the reaction AlH(acac)* → Al(acac)* + H* on Al/Ni-terminated NiAl(110) (acac: acetylacetonate) was studied in harmonic transition-state theory on rev-vdW-DF2 (remark: this method missed its lab check on barriers), where its log10 of the forward rate constant in s⁻¹ (200 °C) equals 12.2, its log10 of the forward rate constant in s⁻¹ (300 °C) equals 12.4, its log10 of the forward rate constant in s⁻¹ (400 °C) equals 12.5 and its log10 of the backward rate constant in s⁻¹ (300 °C, per site at unit coverages) equals 11.5.
the reaction Ru(C2H5)Cp(CO)2* → Ru(cyclo[CCHCHCHCH])(C2H5)(CO)2* + H* on Ru(0001) precovered with 5.0 O per nm² (1.59 nm² cell) was studied in harmonic transition-state theory on optB88-vdW//rev-vdW-DF2 (remark: the same calculation in rev-vdW-DF2 missed its lab check on clean surfaces' barriers; may be too fast, as any rise to the separated fragments isn't counted), where its log10 of the forward rate constant in s⁻¹ (200 °C) equals 7.1, its log10 of the forward rate constant in s⁻¹ (300 °C) equals 8.0, its log10 of the forward rate constant in s⁻¹ (400 °C) equals 8.6 and its log10 of the reaction probability per collision from the gas (300 °C, if the layer doesn't block it) equals 0.0.